Simulation summary

Crystal; Symmetry; System; Functional; Result
GePdPtSi; Pmn21, no. 31; (1 0 0) slab, 3.6 Å thin film; PBEsol; surface formation energy 1.22 J/m^2
InTe; -; sheet; PBE+D3(BJ); ionization potential (IP) 5.04 eV
TlBPAs; R3m; Ge substituting for As, 25% Ge; r2SCAN; density of states N(E) averaged over approximately EF ± 0.4 eV 0.152 states/eV per atom
AuZr2; I4/mmm; (001) surface, 17.1 Å film; PBE; density of states N(E) averaged over approximately EF ± 0.2 eV 0.962 states/eV per atom